Calculated properties

When tetragonal YInOSe2 (P4/nmm) is calculated with DFT-PBEsol, the elastic Debye temperature is 283.9 K.
When CuBTe2 (I-42d) is calculated with DFT (LDA), the elastic Debye temperature is 328.2 K.
We ran DFT-PBEsol on tetragonal SrGeP2 (I-42d) and found that its elastic Debye temperature is 236.5 K.
We ran DFT-PBEsol on orthorhombic Hf5Mo (Cmmm) and found that its elastic Debye temperature is 245.5 K.